formula, symmetry, case, functional, remark, result
HfZrO4, Pc, "Cu on Hf's site, net spin 1 μB at charge -2 and 0 μB at charge -3", DFT-r2SCAN, such energies were too low in their lab check, "vertical PL energy, conduction band electron captured by the defect at q = -2 0.47 eV; optical ionization energy (vertical) for electron detrapping from charge -3 2.81 eV"
dissociation of TiBr2⁻ into TiBr and Br⁻ in the gas phase, -, -, ωB97M-V//ωB97X-D3(BJ), not checked against measurements; a ground state's spin is unsure, energy change on dissociation at 0 K 2.47 eV
InGaZnO4 in the amorphous state, -, "O atom (bonded to 1 In, 1 Ga and 2 Zn; 2.88 Å from the defect) at an O vacancy holding one H (charge +1; as H on metal; the missing O was bonded to 1 In, 2 Ga and 1 Zn; nearest metals Ga at 1.9 Å, Zn at 2.1 Å, In at 2.3 Å, Ga at 2.5 Å and Ga at 2.9 Å)", DFT-r2SCAN, "not checked against measurements; a learned potential made the glass; without the cell's charged background, about 0.2 eV higher per unit of positive charge; with the core hole its sign may differ", initial-state O 1s core-level binding energy shift relative to the O average in the defect-free film 0.72 eV; initial-state ΔBE(O 1s) vs. the same atom without the defect 0.13 eV
"aqueous conversion of [Co(C2H7NO)2(H2O)2]²⁺ (octahedral, quartet, ligand bound by 2 alcohol OH and 2 amine N, protonated at coordinated alcohol O ×2) to [Co(C2H7NO)2(H2O)4]²⁺ (octahedral, quartet, ligand bound by 2 amine N, protonated at alcohol O ×2)", -, "balanced by liquid water; ligand, in any protonation state: ethanolamine", ωB97M-V/SMD//B3LYP-D4 with no outer waters, not checked against measurements, ΔG⦵ at 25 °C 43.9 kJ/mol
the reaction NH2* → NH* + H* on Ru(0001), -, -, harmonic transition-state theory on r²SCAN+rVV10//rev-vdW-DF2, the same calculation in rev-vdW-DF2 missed its lab check on barriers, "log10(k1/s⁻¹), forward step, T = 200 °C 7.2; log10(k1/s⁻¹), forward step, T = 300 °C 8.2; log10(k1/s⁻¹), forward step, T = 400 °C 9.0; log10 of the reverse rate coefficient in s⁻¹ per surface site at 300 °C, for unit coverages of the reacting species 0.6"
Al(N(CH3)2)2F surface species on the Al-terminated (110) facet of Al3Ti, -, -, rev-vdW-DF2, -, aluminum–fluorine bond length in the adsorbate 1.86 Å
baddeleyite-type TiO2 with 5 Hf for Ti in 8 formula units, -, disorder modeled by one quasirandom supercell at zero stress, r²SCAN+rVV10, not checked against measurements; these methods wrongly put other TiO2 phases below rutile; the baddeleyite-type cell's phonons weren't tested, energy relative to rutile -65.7 meV per formula unit
SiO2 in the amorphous state, -, "one Ne atom, most stable site in a single supercell, center 3.07 Å from the nearest unperturbed host atom, shortest guest–host distance d(Ne–O) = 3.09 Å", PBE0-D3(BJ) on r²SCAN+rVV10 geometries, not checked against measurements; a learned potential made the glass, "solution energy E_sol (gas-phase reference, negative = bound) -0.10 eV"